With r2SCAN with hybrid band edges, we obtain for the amorphous SrO/Ge heterojunction (remark: a learned potential made the glass; this method failed its lab check) a conduction band offset (SrO minus Ge) of 1.593 eV and a valence band offset (barrier for holes from Ge into SrO) of 1.914 eV. With r2SCAN with HSE06 band edges, we obtain for PdSi on Si(111), with segregated N (remark: this method failed its lab check) an electron injection barrier of 0.61 eV and a hole injection barrier of 0.51 eV. With r2SCAN+rVV10 with HSE06 band edges, we obtain for the cubic HfW<sub>2</sub>(110)/cubic Y<sub>2</sub>O<sub>3</sub>(110) interface (remark: this method failed a lab check: a barrier's change between two metals on one substrate) an electron injection barrier of 1.40 eV and a hole injection barrier of 4.28 eV. With r2SCAN with HSE06 band edges, we obtain for AlN(0001) with a RuAl overlayer (remark: this method failed its lab check) an electron injection barrier of 3.07 eV and a hole injection barrier of 2.54 eV. Calculations on the hexagonal Cr<sub>2</sub>AlC(10-10)/cubic AlAs(110) interface with r2SCAN+rVV10 with HSE06 band edges (remark: this method failed a lab check: a barrier's change between two metals on one substrate) yield an electron injection barrier of 0.55 eV and a hole injection barrier of 1.43 eV. With r2SCAN with hybrid band edges, we obtain for the amorphous NbO<sub>1.52</sub>N<sub>0.65</sub>/1L MoTe<sub>2</sub> heterojunction (remark: a learned potential made the glass; this method failed its lab check) a conduction band offset (NbO1.52N0.65 minus MoTe2) of -0.351 eV and a valence band offset (barrier for holes from MoTe2 into NbO1.52N0.65) of 2.582 eV. With r2SCAN with hybrid band edges, we obtain for the amorphous Nb<sub>0.7</sub>Al<sub>0.3</sub>O<sub>2.2</sub>/GaN heterojunction (remark: a learned potential made the glass; this method failed a lab check: barrier for electrons) a conduction band offset (Nb<sub>0.7</sub>Al<sub>0.3</sub>O<sub>2.2</sub> minus GaN) of 0.976 eV. With r2SCAN+rVV10 with HSE06 band edges, we obtain for the cubic Ni(110)/cubic CdSe(110) interface (remark: this method failed a lab check: a barrier's change between two metals on one substrate) an electron injection barrier of -0.27 eV and a hole injection barrier of 1.66 eV. With r2SCAN with hybrid band edges, we obtain for the amorphous Sr<sub>0.6</sub>Si<sub>0.4</sub>O<sub>1.4</sub>/Si heterojunction (remark: a learned potential made the glass; this method failed its lab check) a conduction band offset (Sr<sub>0.6</sub>Si<sub>0.4</sub>O<sub>1.4</sub> minus Si) of 1.841 eV and a valence band offset (barrier for holes from Si into Sr<sub>0.6</sub>Si<sub>0.4</sub>O<sub>1.4</sub>) of 3.411 eV. Calculations on CoSb on Si(110) with r2SCAN with HSE06 band edges (remark: this method failed its lab check) yield an electron injection barrier of 0.55 eV and a hole injection barrier of 0.57 eV. Calculations on GaN(0001) with a NbIr<sub>3</sub> overlayer with r2SCAN with HSE06 band edges (remark: this method failed its lab check) yield an electron injection barrier of 1.57 eV and a hole injection barrier of 1.58 eV. Calculations on GaN(0001) with a Hf<sub>2</sub>Ga overlayer with r2SCAN with HSE06 band edges (remark: this method failed its lab check) yield an electron injection barrier of 1.45 eV and a hole injection barrier of 1.70 eV. With r2SCAN with HSE06 band edges, we obtain for CdS(0001) with a ZrSi overlayer (remark: this method failed a lab check: a barrier's change between two contacts on one III–V crystal; this method failed a lab check: a barrier's change between two nitrides or other such compounds on Si or Ge) an electron injection barrier of -0.05 eV and a hole injection barrier of 2.21 eV. With r2SCAN+rVV10 with HSE06 band edges, we obtain for the tetragonal In(101)/cubic RbGeI<sub>3</sub>(110) interface (remark: this method failed a lab check: a barrier's change between two metals on one substrate) an electron injection barrier of 0.10 eV and a hole injection barrier of 0.26 eV. Calculations on the hexagonal Pd<sub>2</sub>Si(11-21)/rhombohedral Sr<sub>3</sub>V<sub>2</sub>O<sub>8</sub>(0001) interface with r2SCAN+rVV10 with HSE06 band edges (remark: this method failed a lab check: a barrier's change between two metals on one substrate) yield an electron injection barrier of 1.44 eV and a hole injection barrier of 3.80 eV. With r2SCAN with HSE06 band edges, we obtain for Ti2AlN on Si(111) (remark: this method failed its lab check) an electron injection barrier of 0.35 eV and a hole injection barrier of 0.77 eV. Calculations on the cubic NdZn(100)/rhombohedral KBrO<sub>3</sub>(11-20) interface with r2SCAN+rVV10 with HSE06 band edges (remark: this method failed a lab check: a barrier's change between two metals on one substrate; 4f levels left out) yield an electron injection barrier of 2.62 eV and a hole injection barrier of 2.16 eV. With r2SCAN with hybrid band edges, we obtain for the amorphous LaScO<sub>3</sub>/GaN heterojunction (remark: a learned potential made the glass; this method failed a lab check: barrier for electrons) a conduction band offset (LaScO<sub>3</sub> minus GaN) of 1.68 eV. With r2SCAN+rVV10 with HSE06 band edges, we obtain for the tetragonal MoO<sub>2</sub>(100)/hexagonal ZnS(10-10) [4H polytype] interface (remark: this method failed a lab check: a barrier's change between two metals on one substrate) an electron injection barrier of 2.37 eV and a hole injection barrier of 1.07 eV. With r2SCAN with HSE06 band edges, we obtain for Si(110) with a MoSi<sub>2</sub> overlayer, with segregated Sb (remark: this method failed its lab check) an electron injection barrier of 0.31 eV and a hole injection barrier of 0.81 eV. Calculations on 1L MoSSe (Se side down) in contact with ZrSiSe with r2SCAN+rVV10 with HSE06 band edges (remark: this method failed a lab check: a barrier's change between two contacts, against spectra) yield an electron injection barrier of 1.321 eV and a hole injection barrier of 0.626 eV. With r2SCAN with HSE06 band edges, we obtain for ScAl3 on Si(001) (remark: this method failed its lab check) an electron injection barrier of 0.27 eV and a hole injection barrier of 0.85 eV. Calculations on 1L SnS in contact with RuAl(110) with r2SCAN+rVV10 with HSE06 band edges (remark: this method failed a lab check: a barrier's change between two contacts, against spectra) yield an electron injection barrier of 0.997 eV and a hole injection barrier of 1.141 eV. With r2SCAN+rVV10 with HSE06 band edges, we obtain for the cubic TiW(111) [bcc (111)]/tetragonal Cu<sub>2</sub>WS<sub>4</sub>(001) interface (remark: this method failed a lab check: a barrier's change between two metals on one substrate) an electron injection barrier of 0.49 eV and a hole injection barrier of 1.82 eV. With r2SCAN+rVV10 with HSE06 band edges, we obtain for Al(001) in contact with β-gallia-structured Ga<sub>2</sub>O<sub>3</sub>(010) an electron injection barrier of 0.25 eV. With r2SCAN+rVV10 with HSE06 band edges, we obtain for the hexagonal Hf(10-10)/tetragonal Ca<sub>4</sub>As<sub>2</sub>O(001) interface (remark: this method failed a lab check: a barrier's change between two metals on one substrate) an electron injection barrier of 0.01 eV and a hole injection barrier of 1.85 eV. With r2SCAN with HSE06 band edges, we obtain for GaP(110) with a Ta<sub>3</sub>Au overlayer (remark: this method failed its lab check) an electron injection barrier of 1.20 eV and a hole injection barrier of 1.04 eV. Calculations on Fm-3m HfN(100) on Pmc21 AlInN2(010) [wurtzite (10-10)] with r2SCAN+rVV10 with HSE06 band edges (remark: this method failed a lab check: a barrier's change between two metals on one substrate) yield an electron injection barrier of 0.45 eV and a hole injection barrier of 2.07 eV. With r2SCAN+rVV10 with HSE06 band edges, we obtain for monolayer PdS2 on Pt(111) (remark: the sheet didn't stay whole; this method failed a lab check: a barrier's change between two contacts, against spectra) an electron injection barrier of 0.825 eV and a hole injection barrier of 1.412 eV. Calculations on the orthorhombic LaRh(111)/orthorhombic RuGa<sub>2</sub>(111) interface with r2SCAN+rVV10 with HSE06 band edges (remark: this method failed a lab check: a barrier's change between two metals on one substrate) yield an electron injection barrier of 0.87 eV and a hole injection barrier of -0.28 eV. Calculations on ErSi on Si(001), with segregated Pd with r2SCAN with HSE06 band edges (remark: this method failed its lab check; 4f levels left out) yield an electron injection barrier of 0.50 eV and a hole injection barrier of 0.62 eV. With r2SCAN with HSE06 band edges, we obtain for Si(100) with a Hf<sub>2</sub>Si overlayer, with segregated Pt (remark: this method failed its lab check) an electron injection barrier of 0.46 eV and a hole injection barrier of 0.66 eV.